Calculated properties

Calculations on a substitutional Mg impurity at the Li site in tetragonal CsLiHgTe2 in I-4m2, No. 119 with HSE06 yield a (0/+) thermodynamic transition level above the valence band edge of 1.49 eV and a (0/+) thermodynamic transition level below the conduction band edge of 0.01 eV.

With HSE06, we obtain for P migration by the interstitial mechanism in HfSiO4 (zircon-type, charge +5) (remark: r2SCAN's barrier changed by -0.31 eV from the smaller supercell to the larger, so it may not be converged in the cell's size; In r2SCAN a form with the displaced host atom further from the guest, or the host further rearranged, lies up to 0.6 eV below the lowest compact form; r2SCAN's value in the smaller cell, where this and the later corrections are taken, differs from the larger cell's by 0.31 eV; this method missed its lab check) a migration barrier along [0 0 1] of 1.42 eV.

With HSE06, we obtain for a substitutional N impurity at the O site in double perovskite Ba2ScTaO6 a (0/+) thermodynamic transition level above the valence band edge of 1.42 eV, a (0/+) thermodynamic transition level below the conduction band edge of 3.24 eV, a (−/0) thermodynamic transition level above the valence band edge of 1.79 eV and a (−/0) thermodynamic transition level below the conduction band edge of 2.87 eV.

Calculations on Sr vacancy in SrCaNF in R3m with r²SCAN with HSE06 band edges yield a photoluminescence linewidth at room temperature for recombination of a conduction-band electron with the defect in charge state -1 of 0.47 eV.